Simulation summary

| compound | space group | case | method | remark | result |
|---|---|---|---|---|---|
| CCCH2CH2CHO(ads) on Ir(100) | - | - | r2SCAN+rVV10//rev-vdW-DF2 | the same calculation in rev-vdW-DF2 missed its lab check | formation energy (against CH4(g), H2O(g) and H2(g)) 4.28 eV |
| Si(100)-(2×1), with one Cl on each dimer atom | - | surface Si atom (bonded to Cl and 2 Si, and to O of the adsorbate; 1.9 Å below the adsorbate-free surface's top heavy atom) beside reacted HCHO (inserted into a surface Si-Si bond), coverage 0.85 per nm² | r2SCAN+rVV10 | other products may be lower | bond length Si-Cl 2.05 Å; shortest bond length Si-Si 2.33 Å; longest bond length Si-Si 2.36 Å; bond length Si-O (to the adsorbate) 1.64 Å |
| m-HfO2(-111) fluorinated to 18.3 F atoms/nm² | - | one impact of a neutral 50 eV Ar atom, incidence normal to the surface, impact site 0.1 Å from the uppermost Hf atom, passing 0.54 Å from F sitting 1.8 Å above the top and 0.10 Å from Hf sitting at the top, target at 0 K | r2SCAN+rVV10 on r2SCAN geometries | not checked against measurements; one trajectory, not a mean | lasting energy change (of the relaxed slab and whatever left it, at rest, over the untouched slab and the free projectile) 8.05 eV |
| Cu | Fm-3m | step along [1-10] on the (110) surface, unreconstructed, one layer high | LDA on rescaled PBEsol geometries | the same calculation in r2SCAN+rVV10 missed its lab check; not converged with the slab's thickness or the k-mesh | step formation energy per length (extrapolated to an isolated step from terraces 5.4 to 16.1 Å wide) 2.9 meV/Å |
| zinc-blende GaP | F-43m | Zr on Ga's site, net spin 0 μB at charge +1 and 1 μB at charge 0 | DD-r2SCAN | - | transition level above valence band (+1/0) 1.32 eV; transition level below conduction band (+1/0) 1.03 eV |
| the reaction CCHCHC* → 2 CHC* on Al/Ru-terminated RuAl(110) | - | - | harmonic transition-state theory on optB88-vdW//rev-vdW-DF2 | the same calculation in rev-vdW-DF2 missed its lab check on barriers | log10 of the forward rate constant in s⁻¹ (200 °C) 1.1; log10 of the forward rate constant in s⁻¹ (300 °C) 3.2; log10 of the forward rate constant in s⁻¹ (400 °C) 4.8; log10 of the backward rate constant in s⁻¹ (300 °C, per site at unit coverages) 6.0 |
| hydrogenated amorphous silicon, with 10% H (modelled as H12Si108) | - | reaction Si-H + HBr → Si-Br + H2 of one molecule with one Si-H bond, at one 1.5 Å bond picked as typical, with the attacked Si bonded to H at 1.50, Si at 2.33, Si at 2.35 and Si at 2.48 Å, and the leaving H to 1 Si | r2SCAN+rVV10 | a learned potential made the glass; some cells of the glass have a lower form | zero-point correction to the energy of the molecule beside the bond before it reacts (relative to the free gas and the empty glass) 0.03 eV; zero-point correction to the transition-state energy (relative to the free gas and the empty glass) 0.02 eV; zero-point correction to the reaction energy (from the free gas and the empty glass, with the by-product removed to the gas) -0.07 eV |
| an N vacancy near the interface of Si3N4 on the polar faces of GaN | - | 1.8 Å into the amorphous Si3N4 from interface 2, the N face, (000-1), of GaN against Si3N4, at a site bonded to 3 Si | r²SCAN | one site in one model; a metastable level in HSE06; the same calculation in HSE06 missed its lab check | transition level above valence band of GaN (0/-1) 1.27 eV |
| single interstitial Pt atom in a-Ni50Ta50 | - | starting positions at the largest voids, after relaxation, mean over sites | r²SCAN | not checked against measurements; a learned potential made the glass | solution energy (against bulk Pt) -0.58 eV; solution energy at the easiest hop's saddle (against bulk Pt) 1.16 eV |
| Mg- and Ta-codoped o-ZrO2 (Pca2₁), Mg at 6.25% and Ta at 12.5% of the cation sublattice | - | cell and ions relaxed to zero stress, single Zr26Ta4Mg2O64 SQS cell | r2SCAN+rVV10 | - | effective coordination number of Ta 6.5; mean bond length of Ta 2.040 Å; effective coordination number of Zr 6.6; mean bond length of Zr 2.139 Å; effective coordination number of Mg 6.2; mean bond length of Mg 2.151 Å |
| H-covered In0.5Ga0.5P(001) (2×2) | - | band of the antisymmetric deformation of CH3 bonded to Zn (2 modes per cell) at the reacting site after the step Zn(CH3)2(g) + H* → ZnCH3* + CH4(g) (at a surface P atom; with one H on each dimer), simulation cell of 1.3 nm² | GGA-PBEsol | not checked against measurements; the product may have lower forms; rough, from few k-points | infrared intensity (per cell, summed over both in-plane directions) 5.3 km/mol |
| protolytic elimination of CH4 from SnH(CH3)3 + H2 to form SnH2(CH3)2 in the gas phase | - | - | transition-state theory with Eckart tunneling on PW6B95-D3(BJ)//ωB97X-D3(BJ) | the same calculation in ωB97M-V missed its lab check on rates | log10 of the rate constant in cm³ molecule⁻¹ s⁻¹ (100 °C, high-pressure limit) -47.6; log10 of the rate constant in cm³ molecule⁻¹ s⁻¹ (200 °C, high-pressure limit) -40.9; log10 of the rate constant in cm³ molecule⁻¹ s⁻¹ (300 °C, high-pressure limit) -36.0; log10 of the rate constant in cm³ molecule⁻¹ s⁻¹ (400 °C, high-pressure limit) -32.4 |
| a rearranged form of amorphous Ta2O5 with OH, after adsorbing 1.6 HCl per nm² | - | 1.27 nm² cell | r2SCAN+rVV10 | from a provisional projection; one patch of a glass that a learned potential made; the starting surface has a lower form | mean Cl-Ta ICOHP (added Cl bonded to 1 Ta) -4.55 eV; mean Cl-Ta bond order ICOBI (added Cl bonded to 1 Ta) 0.74 |
| α-GaN | - | complex formed by S replacing N and a missing Ga atom, charge -1, C1 but nearly Cs symmetry, local vibrational mode: the highest of 4, in a phonon gap | r²SCAN | - | share of the mode's kinetic energy (on the defect's S) 0.42; share of the mode's kinetic energy (on a nearby N, the higher in share of 2 such) 0.15; share of the mode's kinetic energy (on a nearby N, the lower in share of 2 such) 0.11; share of the mode's kinetic energy (on a Ga 2.24 Å from the defect's S) 0.05; share of the mode's kinetic energy (on a Ga 2.26 Å from the defect's S) 0.05; angle of the motion from the c axis (for the defect's S) 33 degrees |
| decomposition of surface-bound CH3CH2I to surface-bound CH3CHI and H on Mo(110) with 8.9 coadsorbed Cl atoms per nm² | - | A = 1.12 nm² | harmonic transition-state theory on RPBE//rev-vdW-DF2 | the layer rearranges into a higher form than its reference, and a lower one may exist | log10 of the backward rate constant in s⁻¹ (300 °C, per site at unit coverages) 10.8; log10 of the reaction probability per collision from the gas (300 °C, if the layer doesn't block it) -31.9 |
| Pb-doped SiGe (F-43m, 3.7×10²⁰ cm⁻³, 1.56% of Si sites substituted) | - | neutral dopants arranged periodically in an ordered alloy, fixed undoped r2SCAN cell, without spin-orbit interaction | r²SCAN | not checked against measurements | shift of the valence band edge on doping (aligned at the host's cores) 0.034 eV; spectral weight kept by the valence band edge 97 %; share of the valence band edge on Pb 2.4 %; shift of the conduction band edge on doping (aligned at the host's cores) -0.001 eV; spectral weight kept by the conduction band edge 98 %; share of the conduction band edge on Pb 1.0 % |
| bismuth in place of an tungsten atom in amorphous Ta40W35Si25 | - | site average | RPBE on r2SCAN geometries | not checked against measurements; a learned potential made the glass; only 1 site gave a value; sites were chosen for an easy hop of the host's atom | barrier to hop into a neighbouring W vacancy 0.16 eV |
| (0001)-cut slab of B4 (wurtzite, P63mc) ZnO with 6 cationic layers and vacuum on both sides | - | 2 by 2 cell, the positive face taking up 3 Cl⁻ and the negative face the same number of H⁺ for every 36 Å² | r2SCAN+rVV10 | not checked against measurements; unsure, as the film's gap is nearly or fully closed in r2SCAN+rVV10; includes the effect of the field from its faces' net charge | excess energy per surface area (mean of both faces, relative to the crystal and free HCl at 0 K) 0.468 J/m²; energy relative to the bulk wurtzite (P63mc) phase and free HCl at 0 K 88.1 meV per cation |
| the reaction Ti(N(CH3)2)4* → Ti(N(CH3)2)3* + N(CH3)2* on Si-terminated C54-TiSi2(111) precovered with 13.2 H per nm² | - | 1.82 nm² cell | RPBE//rev-vdW-DF2 | the layer has a lower arrangement that the search missed; the surface itself rearranges; counts from the reactant's rearranged layer; the top may be too high, as its layer is in a higher form than the reactant's; the search may have missed a lower arrangement of the layer; may include a further rebuilding of the surface | energy of the transition state less that on the clean surface, both relative to the gas 2.08 eV |
| short-circuited Rh(111)/wurtzite Ga0.67Sc0.33N(0001)/Rh(111) capacitor | - | 8 cation layers thick, ordered alloy with minority cations in zigzag chains, fcc Rh strained to match the film, abrupt interfaces, single domain | RPBE on r2SCAN+rVV10 geometries | the same calculation in r2SCAN+rVV10 missed its lab check; includes any change in the interface's bonding | change in the electron barrier on polarization switching (pointing away from the electrode minus toward it) -0.28 eV |
| antipolar orthorhombic (Pbca) Hf0.5Zr0.5O2 with Ga on 3.12% of the cation sites and P on 3.12% of the cation sites | - | stress-free, one quasi-random Hf15Zr15GaPO64 cell | r²SCAN | not checked against measurements | shortest edge of the pseudocubic cell 5.026 Å; middle edge of the pseudocubic cell 5.087 Å; longest edge of the pseudocubic cell 5.250 Å |
| amorphous In-Ga mixed oxide with a molar In-to-Ga ratio of 1:2 | - | O atom (bonded to 1 In and 2 Ga; 3.11 Å from the defect) at an O vacancy (charge 0; the missing O was bonded to 1 In and 2 Ga; nearest metals Ga at 1.5 Å, In at 1.5 Å, Ga at 2.5 Å, Ga at 3.3 Å and In at 3.4 Å) | HSE06 on r2SCAN geometries | such values missed their lab check; a learned potential made the glass | quadrupole coupling C_Q of ¹⁷O 5.78 MHz |
| a-InGaZnO4 (low density, 4.75 g/cc) | - | O atom (bonded to 1 In and 2 Zn; 3.38 Å from the defect) at an O vacancy (charge +2; the missing O was bonded to 1 In and 3 Zn; nearest metals Zn at 2.0 Å, Zn at 2.5 Å, In at 2.5 Å, Zn at 2.9 Å and Zn at 3.2 Å) | LAK on r2SCAN geometries | such values missed their lab check; a learned potential made the glass | quadrupole coupling C_Q of ¹⁷O 4.80 MHz |
| *SiF(CH3)2 → *Si(CH3)2 + *F over Pt(111) | - | - | rev-vdW-DF2 | this method missed its lab check | activation barrier from the adsorbed reactant 1.53 eV |
| *CHCHCHCHCCHCH → *CHCHCCHCHCHC + *H over Rh(100) | - | - | harmonic transition-state theory on RPBE//rev-vdW-DF2 | - | log10 of the forward rate constant in s⁻¹ (200 °C) 8.4; log10 of the forward rate constant in s⁻¹ (300 °C) 9.3; log10 of the forward rate constant in s⁻¹ (400 °C) 10.0; log10 of the backward rate constant in s⁻¹ (300 °C, per site at unit coverages) 6.7 |
| ZrO2 (orthorhombic, Pca21, polar) with 3.12% of the anions replaced by S | - | uniform P → −P switching, O through the cation planes via Pbcm, unstressed Zr32O62S2 cell | r2SCAN+rVV10 | - | volume per cation site (at the transition state) 33.84 Å³; computed band gap (at the transition state) 2.91 eV |
| amorphous In-Ga-Zn oxide (In:Ga:Zn = 4:1:1) | - | O atom (bonded to 2 In and 1 Zn at 1.86 to 2.15 Å), defect-free, quenched sample 6 | LAK on r2SCAN geometries | such values missed their lab check; a learned potential made the glass | quadrupole coupling C_Q of ¹⁷O 4.23 MHz |
| amorphous Ga-Zn mixed oxide with a molar Ga-to-Zn ratio of 1:2 | - | Zn atom (bonded to 4 O; 2.46 Å from the defect) at interstitial H (charge +1; as a hydroxyl; nearest metals Zn at 2.3 Å, Zn at 2.5 Å, Ga at 2.6 Å, Zn at 2.8 Å and Zn at 2.9 Å) | LAK on r2SCAN geometries | such values missed their lab check; a learned potential made the glass | quadrupole coupling C_Q of ⁶⁷Zn 26.8 MHz |
| ligand-exchange reaction HfF4 + Al(N(CH3)2)3 → Hf(N(CH3)2)F3 + Al(N(CH3)2)2F in the gas phase | - | - | ωB97X-D3(BJ) | - | Hf-N distance (new bond in the first product) 2.00 Å; Hf-N Mayer bond order (new bond in the first product) 1.08; Hirshfeld charge on the Hf in the first product 0.93 e; Al-F distance (new bond in the second product) 1.66 Å; Al-F Mayer bond order (new bond in the second product) 1.05; Hirshfeld charge on the Al in the second product 0.64 e |
| polar orthorhombic (Pca21) Hf0.25Zr0.75O2 with Mg on 3.12% of the cation sites and compensating vacancies on 1.56% of the O sites | - | no applied stress, one quasirandom Zr24Hf7MgO63 supercell, single-domain homogeneous reversal, Pbcm-mediated, O crossing from one side of the cation planes to the other | r2SCAN+rVV10 | - | mean travel of the anions relative to the cations 0.704 Å; effective charge of an anion over its travel -2.00 e |
| β-SiC | - | Mo replacing Si, net spin moment: 0 μB for charge +2, 1 μB for charge +1 | r2SCAN + one-dimensional multiphonon theory with HSE06 coupling | other routes probably dominate; such values missed their lab check badly, and real capture can be far faster | direct multiphonon capture cross-section at 300 K (hole capture at charge +1) 7.2e-24 cm² |
| isolated slab with 6 metal-atom layers built from bulk P42/nmc Hf0.5Zr0.5O2 in the (110) orientation | - | hkl for a 3.6 × 3.6 × 5.2 Å cell, Hf/Zr planes alternating, 2 × (O → NH) per face per 26 Å² | PBEsol on r2SCAN+rVV10 geometries | not checked against measurements; the bare film is only metastable; it may have no barrier to the lower form; only metastable | energy change from the bare film (per O replaced by NH, taking up NH3 and giving off H2O, negative if favorable) 0.779 eV |